Computed values

Task: estimate the DFT (r2SCAN) result for NiCo₂Al (P4/mmm, no. 123).
Answer: cell volume per atom 11.3 Å³/atom